Simulation summary

| Crystal | Functional | B_0 [GPa] |
|---|---|---|
| hexagonal ZrP | r2SCAN meta-GGA | 142 |